hexagonal MgZnSn(11-23) [P63mc] by DFT-r2SCAN -> surface energy 0.75 J m⁻²
monoclinic HfTeO5(100) [Cc] by r²SCAN+rVV10 (remark: may be polar) -> surface energy 1.54 J m⁻²
triclinic Zr15TiO32(111) [P1] by DFT-r2SCAN -> surface energy 1.15 J m⁻²
monoclinic Ag2InGaTe2Se2(10-1) [C2] by r²SCAN+rVV10 -> surface energy 0.65 J m⁻²
cubic HfTaV4(331) [F-43m] by DFT-r2SCAN -> surface energy 2.43 J m⁻²
orthorhombic Ti3SiO(131) [Cmcm] by DFT-r2SCAN -> surface energy 1.94 J m⁻²
monoclinic U2Al(11-1) [C2/m] by DFT-r2SCAN -> surface energy 1.41 J m⁻²
orthorhombic MnNiSi(013) by DFT-r2SCAN -> surface energy 2.05 J m⁻²
Cu8MnAl7O16 [C2/m], (11-1) surface by DFT-r2SCAN -> surface energy 0.98 J m⁻²
monoclinic La2Ir2In(11-3) [C2/c] by DFT-r2SCAN -> surface energy 1.01 J m⁻²
monoclinic Ag8PdIn7Te8Se8(22-1) [C2] by r²SCAN+rVV10 -> surface energy 0.41 J m⁻²
monoclinic SrLaNiRuO6(110) [Pc] by DFT-r2SCAN (remark: may be polar) -> surface energy 1.47 J m⁻²
orthorhombic AlSiCN(100) [Pmc21] by DFT-r2SCAN -> surface energy 2.64 J m⁻²
monoclinic BaWTeO5F2(012) [P21/c] by DFT-r2SCAN -> surface energy 0.52 J m⁻²
ZrGe2 [Cmcm], (130) surface by r²SCAN+rVV10 -> surface energy 1.53 J m⁻²
orthorhombic HfTi2Ge(111) [Cmcm] by DFT-PBEsol -> surface energy 2.19 J m⁻²
cubic Mn3Si(331) [Fm-3m] by DFT-r2SCAN (remark: perhaps lowered by a distortion) -> surface energy 1.78 J m⁻²
hexagonal Y3GaN2(0001) [P63/mmc] by r²SCAN+rVV10 -> surface energy 1.76 J m⁻²
rhombohedral Y2NiIr3(11-23) [R-3m], spin polarization neglected by DFT-r2SCAN -> surface energy 1.96 J m⁻²
SnGe4Te4Se [R3m], (10-14) surface by r²SCAN+rVV10 -> surface energy 0.46 J m⁻²
triclinic HoSbO4(10-2) [P-1] by DFT-r2SCAN -> surface energy 1.44 J m⁻²
tetragonal MgBeSi2P4(110) [I-4] by DFT-r2SCAN -> surface energy 0.96 J m⁻²
orthorhombic YOs2SiC(001) [Cmcm] by r²SCAN+rVV10 -> surface energy 2.46 J m⁻²
monoclinic Cu2SiTe3(110) [Cc] by DFT-r2SCAN -> surface energy 0.35 J m⁻²
Ti2Ni-type Mg2Pd(331) by DFT-r2SCAN -> surface energy 1.11 J m⁻²
cubic Mo3Ni3N(111) [Fd-3m] by r²SCAN+rVV10 -> surface energy 2.84 J m⁻²
Ti2Rh3Cu [P-3m1], (0001) surface by DFT-r2SCAN -> surface energy 2.43 J m⁻²
trigonal Rb3ScV2O8(01-11) [P-3m1] by DFT-r2SCAN -> surface energy 0.47 J m⁻²
orthorhombic Cu4TeSe5(001) [Pmmn] by DFT-r2SCAN -> surface energy 0.25 J m⁻²
HfMoGe [Pnma], (101) surface by DFT-r2SCAN -> surface energy 2.24 J m⁻²
Hg2CdSe2S [Cm], (310) surface by r²SCAN+rVV10 -> surface energy 0.38 J m⁻²
monoclinic Sr2PdAl3(20-1) [Cm] by DFT-r2SCAN -> surface energy 0.57 J m⁻²